At the LDA level, Cu at the Te position (site 1 of 5) in Ga7Te10 [R32] (on 1 of 20 sublattice sites) (remark: doubtful: it includes the strain energy of another functional's geometry) shows a substitution energy of 2.40 eV. At the PET-OMat-S (machine-learned potential) level, a neutral native N interstitial in Ta2Nb4CN5 [P-6m2] (48-site supercell, all Δμ = 0 relative to the elemental phases) shows a ΔEf of 2.94 eV. According to r²SCAN, a neutral Zr vacancy (6-fold site) in Zr3N4 [R-3m] (28-atom cell) has a mean radial shift ⟨Δr⟩ of the defect's first neighbours (negative if inward) of 0.231 Å and a largest atomic shift in the host crystal of 0.231 Å. According to SevenNet-0 (machine-learned potential), a (100)-oriented Mg3MnO4 surface [I4/mmm] (t_film = 4.3 Å) (remark: not the ground state) has a surface energy σ of 0.75 J/m^2. At the PBEsol level, a (010)-oriented RhPd5 surface [Cmmm] (t_film = 17.4 Å) shows a vacuum work function of 5.17 eV. According to PBEsol+U, NdRu2Si2 [I4/mmm] has an electronic density of states near the Fermi level (within about 0.4 eV) of 0.498 states/eV per atom, a spin polarisation in the vicinity of the Fermi level of -1.11 % and a maximum spin magnetic moment on a single atom of 3.021 μB. In the lab, NdRu2Si2 (I4/mmm) shows an ordered moment of 3.23 μB (for Nd). According to SOGGA, Au at the Mg position in Mg2Cd3STe4 [Cm] (on 1 of 6 sublattice sites) (remark: doubtful: it includes the strain energy of another functional's geometry) has a substitution energy of 2.58 eV. According to PET-OMat-S (machine-learned potential), a neutral Se antisite on the S site (site 2 of 5) in TiMo3S5Se3 [Cm] (24-site supercell, all Δμ = 0 relative to the elemental phases) (remark: doubtful: it includes the strain energy of another functional's geometry) has a ΔEf of 0.35 eV. According to HSEsol, a two-dimensional crystal of InSb2Se [R3m] (N = 2 layers) has a calculated energy gap of 0.00 eV. According to HSE06, a (110)-oriented half-Heusler NaCdAs surface (t_film = 4.6 Å) has a calculated lowest direct bandgap of 1.167 eV. At the r²SCAN level, a neutral Zn vacancy (5-fold site) in La2AgZn3Ga4 [P-4m2] (30-atom cell) shows a mean radial shift ⟨Δr⟩ of the defect's first neighbours (negative if inward) of -0.199 Å and a largest atomic shift in the host crystal of 0.236 Å. At the r²SCAN level, Ti2CN [P-1] shows an a of 3.026 Å, a b-axis length of 5.240 Å and a lattice parameter c of 7.999 Å. At the OFR2 level, CoPd2PtSe6 [R-3] shows a calculated energy gap of 0.00 eV. According to TM, a two-dimensional crystal of RuI3 [R-3] (N = 3 layers) has an electronic density of states near the Fermi level (within about 0.2 eV) of 1.127 states/eV per atom. At the EAM (force field) level, CoCu2 [I4/mmm] shows a bulk elastic modulus of 129 GPa. At the r²SCAN+SOC level, Sb at the Ge position (4-fold site) in BaIrGe3 [I4mm] (on 1 of 15 sublattice sites) (remark: doubtful: it includes the strain energy of another functional's geometry) shows a substitution energy of -0.11 eV. According to r²SCAN, a (110)-oriented Cs2TiF6 surface [Fm-3m] (t_film = 9.5 Å) has a calculated energy gap of 5.31 eV. At the r²SCAN level, a neutral Au vacancy (site 1 of 3) in CaAu6Zn6 [C2/m] (periodic cell with 26 atoms) shows an electronic density of states near the Fermi level (within about 0.4 eV) of 0.298 states/eV per atom. At the r²SCAN level, a (100)-oriented NbPtPd4 surface [Cmmm] (t_film = 3.9 Å) shows a vacuum work function of 4.88 eV. According to r²SCAN, a (001)-oriented Ta2Pd surface [P4/nmm] (t_film = 9.3 Å) has a vacuum work function of 4.30 eV. According to PBEsol, a (110)-oriented Fe4Ir surface [I4/m] (t_film = 4.6 Å) has a vacuum work function of 4.05 eV. At the SevenNet-0 (machine-learned potential) level, a neutral Ga vacancy (site 1 of 2) in Mg3Ga2GeO8 [Cm] (28-site supercell, all Δμ = 0 relative to the elemental phases) shows a ΔEf of 8.21 eV. At the HSE06 level, a (110) film of IrCu (about 8 Å thick ({110} on the underlying tetragonal axes), with Ru for the outermost Cu) shows an electronic density of states near the Fermi level (within about 0.2 eV) of 0.781 states/eV per atom. At the r²SCAN level, a (11-20)-oriented LiBaP surface [P-6m2] (t_film = 4.4 Å) shows a surface energy σ of 0.53 J/m^2. At the r²SCAN+rVV10 level, Bi substituting for Mo (site 2 of 3) in TiMo3S2Se6 [P3m1] (1 in 12) shows an a of 3.357 Å, a lattice parameter c of 25.57 Å, a mean dopant–neighbour distance over the 6 closest atoms of 2.741 Å and a lattice volume change on a per-atom basis of 2.422 %. According to HSE06, U2N2Te [I4/mmm] (remark: doubtful: it includes the strain energy of another functional's geometry) has a formation energy per atom of -1.79 eV atom⁻¹. At the LDA level, PtAuAg2 [C2/m] (remark: doubtful: it includes the strain energy of another functional's geometry) shows a formation energy per atom of 0.01 eV atom⁻¹. According to r²SCAN, Ba2Sn2S3O3 [Fmmm] has a formation energy per atom of -1.68 eV atom⁻¹. At the LDA level, a (010)-oriented Sn2Si5C surface [Cm] (t_film = 9.6 Å) shows a vacuum work function of 4.91 eV. According to r²SCAN, Ta at the In position in CuAu-ordered CuInS2 (on 1 of 8 sublattice sites) has a substitution energy of 1.07 eV. According to HISS, the (100) surface of IrF4 [Fdd2] (7.0 Å film) has an E_vac − E_CBM of 6.72 eV. At the vdW-DF2 level, a (110)-oriented Fr2RbLuF6 surface [Fm-3m] (t_film = 10.2 Å) shows an ionization potential (IP) of 6.81 eV.